First-principles data

- V2CSi (R-3m, no. 166): LDA (VWN) average DOS within approximately ±0.4 eV of the Fermi level 0.915 states/eV per atom
- SnGe7Si4 (Cm, no. 8): PBE a 15.06 angstrom, b-axis length 4.042 angstrom, lattice constant c 9.657 angstrom, interaxial angle β in the conventional cell 105.9 °
- Cu3AgO2 (R-3m, no. 166): r2SCAN formation enthalpy -0.4 eV atom⁻¹
- (11-20)-oriented TaMoCN surface (P3m1, no. 156), 5.9-Å-thick slab: PBE calculated Eg 0.0 eV
- alumotantite (aluminum orthotantalate), (010) slab, 5.6-Å-thick slab: r2SCAN ionization energy 7.8 eV
- SnGe2Si3N8 (Pm): PBE a 7.861 angstrom, b-axis length 3.069 angstrom, lattice constant c 7.996 angstrom
- SrMnO3 (I4/mcm), neutral Mn vacancy, 40-atom cell: PBEsol (remark: doubtful) M_tot per cell 0.198 μB, largest local magnetic moment (spin contribution) 2.375 μB
- (101)-oriented RhPt surface (P4/mmm, no. 123), 15.8-Å-thick slab: r²SCAN+SOC (remark: doubtful: it includes the strain energy of another functional's geometry) surface energy σ 2.0 J m-2
- cubic strontium titanium trioxide (Pm-3m, no. 221), neutral missing titanium atom, 40-site supercell: PBEsol average outward displacement of the defect's nearest neighbors 0.079 angstrom, maximum change in position of a host atom 0.125 angstrom
- TiTaO4 (Cmmm): SevenNet-l3i5 (machine-learned potential) V/N 11 Å^3/atom
- TiOTe (P3m1, no. 156): PBEsol a 3.295 angstrom, lattice constant c 5.940 angstrom
- YInAlN3 (Cm, no. 8): PBE GH 52.23 GPa, Hill-averaged Young's modulus 139.0 GPa, largest normal-mode wavenumber at the simulation cell's Brillouin-zone center 662.3 1/cm, Poisson's ratio from the Hill-averaged bulk and shear moduli 0.331, aggregate compressional wave velocity VP 6.331 km/s, vt (polycrystal) 3.183 km/s
- Au3In3Sb2 (Pmm2, no. 25): PET-OMAD-S (machine-learned potential) formation enthalpy 0.0 eV atom⁻¹
- AlB3P2Sb2 (Cmm2), neutral Al vacancy, 32-atom cell: PBEsol average DOS within approximately ±0.4 eV of the Fermi level 0.166 states/eV per atom
- NaSnN (P63mc), (11-20) surface, 10.0 Å film: vdW-DF-C09 ionization energy 3.3 eV
- Ti3Ta2Ru5 (P2/m, no. 10): r2SCAN formation enthalpy -0.7 eV atom⁻¹
- (010)-oriented AlGaAs2 surface (Cm, no. 8), 17.9-Å-thick slab: PW91 (remark: doubtful: it includes the strain energy of another functional's geometry) surface energy σ 0.6 J m-2
- LaYAl2O6 (R32), neutral Al vacancy, 40-atom cell: PBEsol M_tot per cell 3 μB, largest local magnetic moment (spin contribution) 0.327 μB
- AgCuAl2 (Pmmm, no. 47), neutral missing silver atom, 32-atom supercell, elemental reference states: PBEsol energy of formation 0.3 eV
- α-LiAlO2 (R-3m), Pb substituting for Al, under -0.75% of biaxial strain in the (0001) plane ({111} on the underlying cubic axes), 1 in 7: HSE06@PBE (remark: doubtful) calculated maximum gap around the Fermi energy 3.256 eV
- Cd3SSe2 (R3, no. 146): PBE0 calculated Eg 2.3 eV
- Li3Cd (Fm-3m, no. 225), neutral antisite lithium on the cadmium sublattice, 32-atom host supercell, Li-rich regime: PET-MAD-S 1.6 (machine-learned potential) energy of formation 0.0 eV
- (001)-oriented molybdenum tetraphosphide surface (C2/c, no. 15), 11.0-Å-thick slab: PBE work function 4.9 eV
- TiRuNiAl (P4mm, no. 99): PBEsol average DOS within approximately ±0.2 eV of the Fermi level 0.382 states/eV per atom, mean Fermi speed 3.798 10⁵ m/s